Simulation summary

| Compound | Case | Functional | Remark | Result |
|---|---|---|---|---|
| vacuum-separated ZrO2 (111) slab containing 5 cation layers and constructed from the monoclinic structure (space group P21/c) | bare | r2SCAN+rVV10 | not checked against measurements; the k-mesh can miss a band edge | mean electron affinity χ of the two faces, referenced to the bulk conduction band minimum 3.06 eV |
| freestanding (100)-oriented HfO2 thin film 4 cation layers thick, cut from the ferroelectric orthorhombic Pca2_1 phase | polar axis c, bare | one-shot HSE06 on r2SCAN+rVV10 orbitals and geometries | not checked against measurements; the k-mesh can miss a band edge | mean electron affinity χ of the two faces, referenced to the bulk conduction band minimum 2.46 eV |
| vacuum-separated Hf0.5Zr0.5O2 (010) slab containing 8 cation layers and constructed from the monoclinic structure (space group P21/c) | Hf and Zr in alternate planes, bare | one-shot HSE06 on r2SCAN+rVV10 orbitals and geometries | not checked against measurements; the k-mesh can miss a band edge | EEA from the bulk CB edge on the high-vacuum-level side of the film 3.45 eV; depth of the bulk conduction band minimum below vacuum on the lower-vacuum-level side 3.42 eV |
| free-standing rock-salt (Fm-3m) ZnO(110) slab with 7 cation layers | bare | one-shot HSE06 on r2SCAN+rVV10 orbitals and geometries | not checked against measurements; it may have no barrier to the lower form; only metastable; the k-mesh can miss a band edge | mean electron affinity χ of the two faces, referenced to the bulk conduction band minimum 3.95 eV |
| unsupported ultrathin film of alpha-phase Al2O3 (corundum, R-3c) consisting of 6 cation layers parallel to (11-20) | indexed on a 4.8 × 4.8 × 13.0 Å cell, with 4 H2O taken up on each face per 36 Å² cell | one-shot HSE06 on r2SCAN+rVV10 orbitals and geometries | not checked against measurements; some molecules are loosely bound and turn easily; sensitive to the arrangement of H; the k-mesh can miss a band edge | EEA from the bulk CB edge on the high-vacuum-level side of the film -0.49 eV; depth of the bulk conduction band minimum below vacuum on the lower-vacuum-level side -1.01 eV |